{"formula": "NbWAl10", "sg": "R-3", "case": "under uniaxial strain of +2% in the [0001] direction", "xc": "rSCAN", "density of states N(E) averaged over approximately EF ± 0.4 eV [states/eV per atom]": 0.211}
{"formula": "Rh5Ga2As", "sg": "Pbam", "case": "(100) plane strained biaxially by +1.5%", "xc": "PBE", "density of states N(E) averaged over approximately EF ± 0.4 eV [states/eV per atom]": 0.540}
{"formula": "ZnFeSe2", "sg": "P-4m2", "case": "under uniaxial strain of -2% in the [001] direction", "xc": "rev-vdW-DF2", "remark": "doubtful", "density of states N(E) averaged over approximately EF ± 0.4 eV [states/eV per atom]": 0.747}
{"formula": "NiAs-type CrSb", "sg": "P63/mmc", "case": "spin-restricted", "xc": "SCAN", "density of states N(E) averaged over approximately EF ± 0.4 eV [states/eV per atom]": 1.171}
{"formula": "ReMoO6", "sg": "P4mm", "xc": "rSCAN", "remark": "doubtful", "density of states N(E) averaged over approximately EF ± 0.4 eV [states/eV per atom]": 0.162}
{"formula": "ZrTi3Ge4Si4", "sg": "C2", "case": "under uniaxial strain of +1% in the [001] direction", "xc": "r2SCAN+rVV10", "density of states N(E) averaged over approximately EF ± 0.4 eV [states/eV per atom]": 0.348}
{"formula": "FeNiO2", "sg": "C2/m", "case": "+0.5% uniaxial strain along [010]", "xc": "RPBE", "remark": "doubtful: the average over energy may be far from the value at the Fermi level itself, and can even change the other way", "density of states N(E) averaged over approximately EF ± 0.4 eV [states/eV per atom]": 0.761}
{"formula": "RuCoNi2Si8", "sg": "P2/m", "xc": "PBEsol", "density of states N(E) averaged over approximately EF ± 0.4 eV [states/eV per atom]": 0.292}
{"formula": "TiV2NbSi8", "sg": "Pmm2", "case": "(001) plane strained biaxially by -1%", "xc": "PBE", "density of states N(E) averaged over approximately EF ± 0.4 eV [states/eV per atom]": 0.518, "total energy per atom referenced to zero strain [meV/atom]": 2.743, "mean in-plane stress σ∥ (positive = tensile) [GPa]": -3.328}
{"formula": "Ruddlesden-Popper Sr3Mo2O7", "sg": "I4/mmm", "xc": "PBE", "density of states N(E) averaged over approximately EF ± 0.4 eV [states/eV per atom]": 0.374}
{"formula": "Cr2As", "sg": "P4/nmm", "case": "(001) plane strained biaxially by -1%", "xc": "PBEsol", "remark": "doubtful", "density of states N(E) averaged over approximately EF ± 0.4 eV [states/eV per atom]": 0.831, "maximum local spin moment [μ_B]": 1.513, "measured": "unstrained Cr2As (Cu2Sb type, P4/nmm): ordered moment 1.34 μB (for Cr, M(II) site)"}
{"formula": "RuCoIrPtSi8", "sg": "Pmm2", "xc": "r2SCAN", "density of states N(E) averaged over approximately EF ± 0.4 eV [states/eV per atom]": 0.291}
{"formula": "TiTaCo8Cu2", "sg": "R3m", "case": "under uniaxial strain of -3% in the [0001] direction", "xc": "PBE", "density of states N(E) averaged over approximately EF ± 0.4 eV [states/eV per atom]": 1.224, "spin polarization near the Fermi level [%]": -46.86, "maximum local spin moment [μ_B]": 1.060}
{"formula": "TaNbSi2C4", "sg": "P3m1", "case": "P3m1 chemical order, 10% hetero-pairs", "xc": "PBEsol", "density of states N(E) averaged over approximately EF ± 0.4 eV [states/eV per atom]": 0.289, "ΔE relative to the P3m1 ordered structure (40% unlike pairs) [meV/atom]": -88.44}
{"formula": "Mg4Cu3O7", "sg": "R-3m", "xc": "PBEsol", "density of states N(E) averaged over approximately EF ± 0.4 eV [states/eV per atom]": 0.417}
{"formula": "VNbN2", "sg": "P3m1", "case": "at 10 GPa", "xc": "r2SCAN", "density of states N(E) averaged over approximately EF ± 0.4 eV [states/eV per atom]": 0.535}
{"formula": "SnSi5", "sg": "P-6m2", "xc": "r2SCAN", "density of states N(E) averaged over approximately EF ± 0.4 eV [states/eV per atom]": 0.083}
{"formula": "MgZn2-type ScFe2", "case": "(0001)-plane biaxial strain: +2%, cell clamped out of plane", "xc": "PBEsol", "density of states N(E) averaged over approximately EF ± 0.4 eV [states/eV per atom]": 0.947, "spin polarization near the Fermi level [%]": 4.75, "maximum local spin moment [μ_B]": 1.649, "total energy per atom referenced to zero strain [meV/atom]": 10.13, "mean in-plane stress σ∥ (positive = tensile) [GPa]": 6.258}
{"formula": "Ga2InB3As6", "sg": "P3m1", "xc": "PBE+D2", "density of states N(E) averaged over approximately EF ± 0.4 eV [states/eV per atom]": 0.392}
{"formula": "Fe3Co3PtNi5", "sg": "Pm", "case": "under uniaxial strain of -2.4% in the [001] direction", "xc": "PBEsol", "density of states N(E) averaged over approximately EF ± 0.4 eV [states/eV per atom]": 0.832, "spin polarization near the Fermi level [%]": -41.86, "maximum local spin moment [μ_B]": 2.738, "total energy per atom referenced to zero strain [meV/atom]": 4.352, "uniaxial normal stress (compression negative) [GPa]": -5.010}
{"formula": "WMo2TaTe8", "sg": "Pm", "case": "on the lattice of WMo2VTe8", "xc": "rSCAN", "density of states N(E) averaged over approximately EF ± 0.4 eV [states/eV per atom]": 0.286}
{"formula": "SrMg4Al", "sg": "P-6m2", "xc": "PBE", "density of states N(E) averaged over approximately EF ± 0.4 eV [states/eV per atom]": 0.408}
{"formula": "ZrWMo4N6", "sg": "P3m1", "case": "pressure: 2 GPa", "xc": "PBEsol", "density of states N(E) averaged over approximately EF ± 0.4 eV [states/eV per atom]": 0.410}
{"formula": "Cu2SiO4", "sg": "I41/amd", "case": "-1.5% uniaxial strain along [001]", "xc": "PBEsol", "remark": "doubtful", "density of states N(E) averaged over approximately EF ± 0.4 eV [states/eV per atom]": 0.272, "uniaxial normal stress (compression negative) [GPa]": -0.561}